Calculated properties

Compound & Space group & Theory & Remark & Result \\
\hline
LiZnSbO4 & I-4 & r²SCAN+rVV10 & doubtful & harmonic mean of the directional hole effective masses 1.314 m_e \\
LaY4LiS8 & I-4 & PBEsol & - & harmonic mean of the directional hole effective masses 0.616 m_e; isotropic shear modulus μ (Hill approximation) 41.08 GPa; aggregate Young's modulus Y (VRH) 105.0 GPa; C$_{11}$ 144.2 GPa; C$_{12}$ 46.69 GPa; C$_{13}$ 42.08 GPa \\
monoclinic SnMgP$_{2}$O$_{8}$ & C2/m, no. 12 & MGGAC & doubtful & harmonic mean of the directional hole effective masses 2.087 m_e \\
trigonal Ag$_{2}$TeI$_{6}$ & P$\bar{3}$1m, no. 162 & rVV10 & doubtful & harmonic mean of the directional hole effective masses 0.727 m_e \\
tetragonal ZnSr$_{3}$N$_{2}$O & P4/mmm, no. 123 & TM & - & harmonic mean of the directional hole effective masses 0.665 m_e \\
monoclinic ordered CuAlSe$_{0.5}$S$_{1.5}$ & C2, no. 5 & PBEsol & - & harmonic mean of the directional hole effective masses 0.532 m_e; isotropic shear modulus μ (Hill approximation) 34.39 GPa; aggregate Young's modulus Y (VRH) 91.08 GPa; ν$_{VRH}$ 0.324; aggregate compressional wave velocity V$_{P}$ 5.796 km/s \\
orthorhombic ordered KAuSe$_{1.5}$S$_{0.5}$ & Amm2, no. 38 & PBEsol & - & harmonic mean of the directional hole effective masses 1.620 m_e; isotropic shear modulus μ (Hill approximation) 11.54 GPa; aggregate Young's modulus Y (VRH) 29.89 GPa; ν$_{VRH}$ 0.295; aggregate compressional wave velocity V$_{P}$ 2.608 km/s \\
monoclinic ordered HgSi$_{0.5}$Ge$_{0.5}$Se & Pc, no. 7 & vdW-DF2 & doubtful: it relaxed to a cell whose proportions differ from the given one's by over 8% & harmonic mean of the directional hole effective masses 0.592 m_e; highest zone-center phonon frequency of the computed cell 272.9 cm⁻¹ \\